Computed values

Ca3Fe2O6 in I4/mmm by r²SCAN => net spin moment 0.00 μB per atom